DFT results

| crystal | space group | case | method | remark | electron effective mass m* [m₀] |
|---|---|---|---|---|---|
| Al2BN3 | P3m1 | - | TPSS | doubtful | 0.56 |
| O$_4$Sn$_3$Zn | P4mm, No. 99 | same cell size and shape as CdSn$_3$O$_4$ | DFT-LDA | - | 0.52 |